First-principles data

Compound, Space group, Case, Theory, Remark, Surface energy γ [J m⁻²]
orthorhombic Cd3S2Se (010), "Fdd2, No. 43", slab thickness = 18.8 Å, PBEsol, -, 0.38
rhombohedral La4ZnAl2 (10-11), "R-3m, No. 166", slab thickness = 8.9 Å, HISS, doubtful: it includes the strain energy of another functional's geometry, 0.98
monoclinic Rh4Co (001), "C2/m, No. 12", slab thickness = 5.6 Å, r2SCAN, -, 2.35
hexagonal Mn3Ga (10-10), "P63/mmc, No. 194", slab thickness = 8.8 Å, HSE12s, not the ground state; doubtful: it includes the strain energy of another functional's geometry, 0.37